## a-InGaZnO₄, O atom (neighbours Ga at 1.91 Å (which has 4 O), Zn at 2.10 Å (4 O), In at 2.17 Å (4 O), Zn at 2.19 Å (4 O); 2.59 Å from the defect) at interstitial H (charge 0; as H on metal; nearest metals Zn at 1.8 Å, Zn at 2.7 Å, Ga at 3.0 Å, Ga at 3.3 Å and Ga at 3.3 Å)
r2SCAN results
remark: a learned potential made the glass; this form is never the stable one in HSE06
isotropic ¹⁷O hyperfine coupling: -30.2 MHz
principal ¹⁷O hyperfine value (smallest in size): -19.0 MHz
principal ¹⁷O hyperfine value (middle in size): -19.2 MHz
principal ¹⁷O hyperfine value (largest in size): -52.3 MHz